Relaxed structures from a DFT study of the Ga vacancy at the P core of the Lomer edge dislocation in GaP (F-43m)

They can include metastable forms and reference structures, such as a clean host or a free molecule. Learned potentials proposed many of the starting structures, and made any amorphous part.

The defect in the dipole's cell (Ga279P280, net moment 1 μB), relaxed in r2SCAN:
559
Lattice="19.1433 -19.3605 -1.9294 19.1434 19.3605 1.9258 0 0 15.4207" pbc="T T T"
P 29.353 -4.727 -0.1
Ga 19.176 -17.295 -0.004
P 21.191 -15.914 -0.005
P 17.38 -15.849 0
Ga 19.669 -11.766 -0.005
Ga 23.503 -11.806 -0.004
Ga 15.915 -11.673 -0.005
Ga 12.149 -11.512 -0.004
P 25.494 -10.464 -0.003
P 21.602 -10.387 -0.005
P 10.209 -10.254 -0.001
P 14.079 -10.26 -0.005
P 17.823 -10.334 -0.006
Ga 8.283 -6.418 0.003
Ga 12.124 -6.417 -0.005
Ga 15.882 -6.307 -0.007
Ga 19.608 -6.222 -0.004
Ga 23.477 -6.198 -0.007
Ga 27.417 -6.123 -0.008
Ga 31.288 -6.123 -0.007
P 10.206 -5.168 0
P 6.454 -5.023 0.005
P 13.957 -5.021 -0.006
P 17.664 -4.839 -0.004
P 21.474 -4.826 -0.006
P 25.364 -4.768 -0.024
P 33.34 -4.768 -0.024
Ga 8.986 -1.197 0.001
Ga 11.411 -1.197 0
Ga 5.321 -0.786 0.001
Ga 15.087 -0.788 -0.001
Ga 1.474 -0.707 -0.001
Ga 18.94 -0.708 -0.001
Ga 22.822 -0.661 -0.007
Ga 35.883 -0.659 -0.011
Ga 29.355 -3.262 1.798
P 18.781 -18.642 1.922
Ga 17.593 -14.501 1.927
Ga 21.403 -14.55 1.923
P 23.411 -13.204 1.923
P 19.55 -13.131 1.924
P 15.835 -12.994 1.923
Ga 10.207 -8.966 1.926
Ga 14.077 -8.969 1.922
Ga 17.835 -8.995 1.921
Ga 21.615 -8.995 1.922
Ga 25.493 -9.029 1.926
Ga 29.352 -9.031 1.926
P 8.272 -7.704 1.93
P 12.145 -7.704 1.924
P 15.951 -7.621 1.921
P 19.698 -7.591 1.923
P 23.539 -7.612 1.92
P 27.413 -7.58 1.923
Ga 10.196 -3.893 1.927
Ga 6.56 -3.714 1.934
Ga 13.842 -3.711 1.92
Ga 17.476 -3.482 1.923
Ga 21.302 -3.45 1.92
Ga 25.248 -3.379 1.903
Ga 33.458 -3.379 1.903
P 8.448 -2.437 1.927
P 11.954 -2.438 1.929
P 4.908 -2.126 1.927
P 15.502 -2.126 1.926
P 19.289 -2.06 1.925
P 23.152 -2.029 1.918
P 35.552 -2.029 1.915
P 27.151 -1.921 1.883
P 31.555 -1.921 1.882
Ga 7.864 1.832 1.927
Ga 12.54 1.829 1.93
Ga 3.891 2.018 1.926
Ga 16.519 2.015 1.93
Ga 20.383 2.063 1.93
Ga 24.156 2.13 1.929
Ga 34.549 2.132 1.924
Ga 27.704 2.556 1.904
Ga 31.001 2.556 1.903
P 10.206 2.981 1.928
P 5.997 3.328 1.924
P 14.415 3.322 1.932
P 18.367 3.442 1.933
P 22.18 3.509 1.935
P 25.761 3.768 1.927
P 32.943 3.768 1.922
P 29.352 4.112 1.922
Ga 8.274 7.418 1.927
Ga 12.142 7.418 1.93
Ga 16.054 7.551 1.932
Ga 19.889 7.591 1.933
Ga 23.645 7.686 1.93
Ga 27.412 7.848 1.926
P 10.208 8.876 1.928
P 14.065 8.895 1.93
P 17.957 8.969 1.931
P 21.735 9.023 1.932
P 25.482 9.1 1.93
Ga 19.95 13.138 1.929
Ga 23.672 13.05 1.932
Ga 16.084 13.162 1.924
P 18.085 14.534 1.923
P 21.893 14.52 1.927
P 17.363 -15.863 3.85
P 21.182 -15.918 3.849
Ga 19.669 -11.765 3.849
Ga 15.914 -11.672 3.85
P 21.603 -10.385 3.849
P 17.823 -10.334 3.849
Ga 15.885 -6.305 3.847
Ga 19.612 -6.221 3.85
Ga 23.471 -6.207 3.848
Ga 27.394 -6.129 3.84
Ga 31.311 -6.129 3.841
P 13.959 -5.02 3.849
P 21.481 -4.825 3.85
P 25.367 -4.769 3.845
P 33.338 -4.77 3.846
P 29.353 -4.654 3.815
Ga 22.849 -0.674 3.848
Ga 35.856 -0.673 3.844
Ga 26.804 -0.602 3.828
Ga 31.904 -0.601 3.827
P 24.665 0.79 3.849
P 34.04 0.791 3.844
P 28.231 1.289 3.846
P 30.473 1.289 3.846
Ga 33.041 5.085 3.848
Ga 29.353 5.354 3.849
Ga 18.258 15.911 3.849
Ga 19.164 -17.301 3.85
Ga 23.502 -11.806 3.851
Ga 12.148 -11.511 3.852
P 25.495 -10.463 3.854
P 10.209 -10.252 3.854
P 14.079 -10.259 3.85
Ga 8.283 -6.417 3.858
Ga 12.125 -6.416 3.851
P 10.206 -5.167 3.855
P 6.452 -5.022 3.86
P 17.669 -4.838 3.851
Ga 8.986 -1.195 3.856
Ga 11.413 -1.198 3.855
Ga 5.312 -0.788 3.855
Ga 15.095 -0.789 3.853
Ga 1.457 -0.712 3.853
Ga 18.957 -0.713 3.853
P 7.419 0.509 3.852
P 12.99 0.503 3.858
P 3.513 0.67 3.852
P 16.9 0.667 3.857
P 20.778 0.717 3.855
Ga 10.207 4.454 3.856
Ga 6.159 4.715 3.853
Ga 14.252 4.711 3.859
Ga 18.153 4.807 3.86
Ga 21.967 4.857 3.862
Ga 25.664 5.085 3.852
P 8.25 5.966 3.855
P 12.164 5.965 3.857
P 16.145 6.151 3.861
P 20.009 6.225 3.862
P 23.725 6.365 3.858
P 27.422 6.571 3.854
P 31.283 6.571 3.851
Ga 14.067 10.33 3.859
Ga 17.943 10.363 3.857
Ga 21.722 10.362 3.86
Ga 25.481 10.39 3.857
P 16.021 11.747 3.853
P 23.607 11.736 3.859
P 12.148 11.78 3.854
P 19.86 11.767 3.857
Ga 22.078 15.878 3.855
P 20.267 17.3 3.85
P 18.781 -18.642 5.779
Ga 21.402 -14.551 5.775
Ga 17.592 -14.501 5.772
P 23.41 -13.207 5.776
P 19.549 -13.132 5.773
P 15.835 -12.994 5.777
Ga 10.208 -8.966 5.782
Ga 14.078 -8.969 5.777
Ga 17.837 -8.994 5.776
Ga 21.616 -8.995 5.777
Ga 25.497 -9.022 5.779
Ga 29.352 -9.032 5.78
P 8.271 -7.704 5.785
P 12.146 -7.704 5.779
P 15.952 -7.621 5.776
P 19.7 -7.589 5.778
P 23.541 -7.61 5.779
P 27.424 -7.562 5.779
Ga 10.197 -3.893 5.782
Ga 6.56 -3.713 5.789
Ga 13.844 -3.711 5.775
Ga 17.48 -3.482 5.779
Ga 21.306 -3.452 5.78
Ga 25.244 -3.381 5.78
Ga 33.462 -3.381 5.78
Ga 29.354 -3.245 5.779
P 8.448 -2.436 5.782
P 11.955 -2.439 5.784
P 4.905 -2.127 5.783
P 15.505 -2.126 5.782
P 19.295 -2.061 5.782
P 23.158 -2.031 5.781
P 35.546 -2.031 5.778
P 27.162 -1.93 5.78
P 31.544 -1.93 5.779
Ga 7.861 1.83 5.781
Ga 12.543 1.827 5.784
Ga 3.884 2.015 5.78
Ga 16.526 2.012 5.784
Ga 20.394 2.057 5.784
Ga 24.183 2.108 5.782
Ga 34.522 2.11 5.777
Ga 27.704 2.56 5.78
Ga 31.001 2.56 5.779
P 10.206 2.978 5.782
P 5.992 3.326 5.778
P 14.419 3.319 5.787
P 18.375 3.438 5.786
P 22.197 3.495 5.785
P 25.763 3.769 5.782
P 32.941 3.769 5.777
P 29.352 4.113 5.779
Ga 8.273 7.417 5.782
Ga 12.142 7.416 5.784
Ga 16.055 7.551 5.788
Ga 19.888 7.592 5.787
Ga 23.646 7.687 5.785
Ga 27.413 7.849 5.782
P 10.208 8.877 5.783
P 14.064 8.896 5.787
P 17.956 8.971 5.786
P 21.736 9.023 5.787
P 25.483 9.1 5.785
Ga 19.947 13.138 5.783
Ga 23.67 13.052 5.787
Ga 16.09 13.153 5.779
P 18.078 14.535 5.78
P 21.888 14.52 5.783
Ga 19.175 -17.296 7.705
P 21.19 -15.915 7.703
P 17.38 -15.85 7.699
Ga 19.668 -11.767 7.702
Ga 23.502 -11.807 7.702
Ga 15.915 -11.673 7.704
Ga 12.149 -11.512 7.707
P 25.495 -10.463 7.702
P 21.602 -10.386 7.703
P 10.209 -10.254 7.709
P 14.079 -10.26 7.704
P 17.824 -10.334 7.703
Ga 8.283 -6.417 7.713
Ga 12.125 -6.416 7.706
Ga 15.885 -6.306 7.703
Ga 19.612 -6.221 7.706
Ga 23.471 -6.207 7.71
Ga 27.394 -6.129 7.719
Ga 31.312 -6.129 7.72
P 10.206 -5.168 7.71
P 6.452 -5.023 7.715
P 13.959 -5.021 7.704
P 17.669 -4.838 7.707
P 21.481 -4.825 7.71
P 25.367 -4.77 7.714
P 33.338 -4.77 7.715
P 29.353 -4.654 7.744
Ga 8.986 -1.195 7.711
Ga 11.413 -1.198 7.709
Ga 5.312 -0.788 7.711
Ga 15.095 -0.789 7.709
Ga 1.457 -0.712 7.71
Ga 18.957 -0.713 7.71
Ga 22.85 -0.674 7.715
Ga 35.855 -0.673 7.712
Ga 26.803 -0.602 7.732
Ga 31.904 -0.601 7.73
P 7.419 0.508 7.707
P 12.99 0.503 7.713
P 3.513 0.669 7.707
P 16.9 0.666 7.713
P 20.778 0.717 7.712
P 24.665 0.79 7.715
P 34.04 0.791 7.71
P 28.231 1.289 7.713
P 30.472 1.289 7.713
Ga 10.207 4.452 7.709
Ga 6.158 4.714 7.706
Ga 14.253 4.71 7.712
Ga 18.154 4.806 7.712
Ga 21.967 4.857 7.707
Ga 25.664 5.084 7.712
Ga 33.041 5.085 7.707
Ga 29.353 5.353 7.71
P 8.25 5.964 7.708
P 12.164 5.963 7.711
P 16.147 6.148 7.713
P 20.009 6.224 7.711
P 23.725 6.365 7.711
P 27.422 6.57 7.708
P 31.283 6.571 7.705
Ga 14.063 10.337 7.711
Ga 17.943 10.363 7.713
Ga 21.721 10.363 7.714
Ga 25.48 10.391 7.712
P 16.019 11.749 7.711
P 23.605 11.737 7.714
P 12.137 11.798 7.71
P 19.858 11.768 7.712
Ga 18.254 15.908 7.709
Ga 22.075 15.878 7.711
P 20.262 17.299 7.707
P 18.803 -18.635 9.633
Ga 17.596 -14.498 9.63
Ga 21.406 -14.548 9.631
P 23.413 -13.204 9.63
P 19.553 -13.13 9.63
P 15.837 -12.994 9.632
Ga 10.208 -8.967 9.636
Ga 14.077 -8.97 9.632
Ga 17.835 -8.996 9.63
Ga 21.615 -8.996 9.632
Ga 25.493 -9.03 9.631
Ga 29.352 -9.032 9.635
P 8.272 -7.705 9.639
P 12.145 -7.705 9.633
P 15.951 -7.622 9.63
P 19.698 -7.591 9.633
P 23.538 -7.613 9.637
P 27.413 -7.581 9.635
Ga 10.197 -3.893 9.637
Ga 6.56 -3.714 9.644
Ga 13.842 -3.711 9.63
Ga 17.476 -3.482 9.635
Ga 21.302 -3.45 9.64
P 8.448 -2.437 9.636
P 11.954 -2.438 9.639
P 4.908 -2.126 9.638
P 15.502 -2.126 9.637
P 19.29 -2.06 9.639
P 23.152 -2.029 9.644
P 35.551 -2.029 9.641
Ga 7.864 1.831 9.635
Ga 12.54 1.827 9.639
Ga 3.89 2.017 9.634
Ga 16.52 2.014 9.638
Ga 20.384 2.062 9.638
Ga 24.156 2.13 9.635
Ga 34.549 2.132 9.63
P 10.206 2.979 9.637
P 5.996 3.327 9.633
P 14.415 3.321 9.641
P 18.367 3.441 9.64
P 22.18 3.509 9.634
P 25.761 3.768 9.637
P 32.942 3.768 9.633
P 29.352 4.112 9.637
Ga 8.273 7.416 9.634
Ga 12.142 7.416 9.637
Ga 16.055 7.55 9.638
Ga 19.889 7.59 9.64
Ga 23.645 7.686 9.639
Ga 27.412 7.848 9.637
P 10.208 8.877 9.636
P 14.064 8.896 9.635
P 17.956 8.97 9.64
P 21.735 9.023 9.64
P 25.482 9.099 9.639
Ga 19.947 13.138 9.64
Ga 23.67 13.052 9.642
Ga 16.09 13.153 9.642
P 18.078 14.535 9.639
P 21.888 14.52 9.639
Ga 25.248 -3.379 9.657
Ga 33.458 -3.379 9.657
P 27.151 -1.921 9.677
P 31.555 -1.92 9.676
Ga 27.704 2.556 9.656
Ga 31 2.556 9.655
Ga 29.355 -3.259 9.759
Ga 19.18 -17.292 11.561
P 21.195 -15.912 11.559
P 17.384 -15.847 11.56
Ga 19.669 -11.766 11.559
Ga 23.503 -11.806 11.559
Ga 15.916 -11.673 11.56
Ga 12.149 -11.513 11.562
P 25.494 -10.464 11.56
P 21.602 -10.387 11.56
P 10.209 -10.254 11.564
P 14.08 -10.26 11.56
P 17.824 -10.334 11.559
Ga 8.283 -6.418 11.567
Ga 12.124 -6.418 11.56
Ga 15.882 -6.307 11.557
Ga 19.608 -6.222 11.56
Ga 23.477 -6.199 11.565
Ga 27.414 -6.125 11.568
Ga 31.291 -6.125 11.569
P 10.206 -5.168 11.565
P 6.454 -5.024 11.57
P 13.957 -5.021 11.559
P 17.664 -4.839 11.562
P 21.473 -4.826 11.566
P 25.363 -4.768 11.584
P 33.341 -4.768 11.584
Ga 8.986 -1.197 11.566
Ga 11.411 -1.197 11.563
Ga 5.321 -0.787 11.565
Ga 15.087 -0.788 11.563
Ga 1.474 -0.707 11.564
Ga 18.941 -0.708 11.564
Ga 22.822 -0.661 11.57
Ga 35.883 -0.66 11.567
Ga 26.711 -0.588 11.635
Ga 31.996 -0.587 11.633
P 7.425 0.511 11.562
P 12.985 0.505 11.568
P 3.524 0.673 11.562
P 16.889 0.67 11.567
P 20.756 0.724 11.566
P 24.616 0.825 11.556
P 34.089 0.826 11.551
P 28.226 1.267 11.568
P 30.478 1.267 11.568
Ga 10.207 4.455 11.564
Ga 6.16 4.715 11.561
Ga 14.251 4.711 11.567
Ga 18.15 4.808 11.567
Ga 21.964 4.86 11.566
Ga 25.661 5.083 11.566
Ga 33.044 5.084 11.562
Ga 29.353 5.355 11.564
P 8.251 5.966 11.563
P 12.163 5.965 11.565
P 16.143 6.152 11.568
P 20.006 6.226 11.568
P 23.724 6.366 11.567
P 27.421 6.57 11.564
P 31.284 6.57 11.56
Ga 14.068 10.33 11.564
Ga 17.944 10.362 11.568
Ga 21.722 10.362 11.569
Ga 25.481 10.389 11.567
P 16.021 11.746 11.569
P 23.606 11.735 11.568
P 12.148 11.78 11.566
P 19.86 11.767 11.567
Ga 18.258 15.911 11.57
Ga 22.078 15.878 11.567
P 20.267 17.3 11.565
P 29.352 -4.73 11.652
P 18.804 -18.634 13.49
Ga 17.596 -14.498 13.489
Ga 21.406 -14.548 13.488
P 23.413 -13.203 13.488
P 19.553 -13.13 13.488
P 15.837 -12.993 13.488
Ga 10.207 -8.967 13.491
Ga 14.077 -8.97 13.487
Ga 17.835 -8.995 13.486
Ga 21.616 -8.995 13.488
Ga 25.496 -9.028 13.489
Ga 29.352 -9.029 13.491
P 8.272 -7.705 13.495
P 12.145 -7.705 13.489
P 15.951 -7.622 13.486
P 19.698 -7.591 13.488
P 23.539 -7.613 13.489
P 27.411 -7.584 13.491
Ga 10.196 -3.894 13.492
Ga 6.566 -3.716 13.499
Ga 13.835 -3.713 13.485
Ga 17.459 -3.483 13.489
Ga 21.264 -3.446 13.49
Ga 25.213 -3.302 13.491
Ga 33.492 -3.301 13.49
P 8.45 -2.438 13.492
P 11.95 -2.437 13.494
P 4.919 -2.124 13.493
P 15.491 -2.124 13.492
P 19.263 -2.057 13.492
P 23.092 -2.024 13.492
P 35.612 -2.024 13.489
P 27.079 -1.912 13.49
P 31.626 -1.911 13.489
Ga 7.866 1.833 13.491
Ga 12.539 1.829 13.495
Ga 3.894 2.019 13.49
Ga 16.516 2.016 13.495
Ga 20.379 2.066 13.494
Ga 24.152 2.133 13.493
Ga 34.553 2.134 13.487
Ga 27.708 2.555 13.49
Ga 30.997 2.555 13.49
P 10.206 2.982 13.493
P 5.999 3.329 13.489
P 14.412 3.323 13.497
P 18.363 3.444 13.497
P 22.177 3.511 13.495
P 25.762 3.766 13.492
P 32.942 3.766 13.488
P 29.352 4.115 13.49
Ga 8.274 7.418 13.49
Ga 12.142 7.418 13.493
Ga 16.053 7.551 13.495
Ga 19.888 7.591 13.497
Ga 23.644 7.687 13.495
Ga 27.412 7.848 13.492
P 10.208 8.876 13.492
P 14.065 8.895 13.493
P 17.956 8.969 13.496
P 21.735 9.023 13.496
P 25.482 9.099 13.494
Ga 23.672 13.05 13.497
Ga 19.95 13.137 13.494
Ga 16.084 13.162 13.497
P 18.085 14.533 13.496
P 21.893 14.52 13.494
Ga 26.711 -0.589 15.347
Ga 31.996 -0.587 15.345
P 7.425 0.511 15.418
P 12.985 0.506 15.424
P 3.525 0.673 15.418
P 16.889 0.67 15.423
P 20.756 0.725 15.422
P 24.616 0.825 15.429
P 34.089 0.826 15.424
P 28.226 1.267 15.412
P 30.478 1.266 15.411
Ga 10.207 4.456 15.421
Ga 6.161 4.716 15.418
Ga 14.25 4.712 15.424
Ga 18.15 4.809 15.425
Ga 21.964 4.86 15.425
Ga 25.661 5.083 15.418
Ga 33.044 5.084 15.414
Ga 29.353 5.355 15.416
P 8.251 5.967 15.419
P 12.163 5.967 15.422
P 16.144 6.152 15.425
P 20.006 6.226 15.426
P 23.724 6.366 15.423
P 27.421 6.57 15.42
P 31.284 6.57 15.416
Ga 14.064 10.333 15.422
Ga 17.943 10.363 15.424
Ga 21.722 10.362 15.425
Ga 25.481 10.39 15.422
P 16.021 11.745 15.422
P 23.607 11.736 15.424
P 12.15 11.776 15.421
P 19.861 11.767 15.422
Ga 18.295 15.915 15.42
Ga 22.095 15.877 15.421
P 20.294 17.304 15.418
